First-principles data

At the hybrid DFT (HSE06) level, tetragonal BiNi₅Te₂ in I4/mmm, no. 139 shows an electronic DOS in a window of about ±0.2 eV centered on the Fermi energy of 0.390 states/eV per atom.
According to hybrid DFT (HSE06), trigonal Pd₂LuBaP₂ in P3̄m1, no. 164 (same cell size and shape as BaLaPd₂P₂) has a calculated energy band gap of 0.00 eV.